First-principles data

[r²SCAN] TaNbWOs (F-43m), (111) face: surface formation energy = 3.48 J/m2
[r²SCAN] MgPt2Si (P6_3/mmc), (10-10) face: surface formation energy = 1.48 J/m2
[r²SCAN] CsNaSiAs2 (Fddd), (115) face: surface formation energy = 0.29 J/m2
[r2SCAN+rVV10] Mg3Se2S (Cc), (13-3) face: surface formation energy = 0.67 J/m2
[r²SCAN] ZnBeS2 (I-42d), (110) face: surface formation energy = 0.61 J/m2
[r²SCAN] HfV11O18 (P1), (01-1) face: surface formation energy = 1.57 J/m2
[r²SCAN] Ba8Hf3Sb4O24 (Pm-3m), (100) face: surface formation energy = 1.08 J/m2
[r²SCAN] Ba3GeI2 (C2/m), (10-1) face: surface formation energy = 0.29 J/m2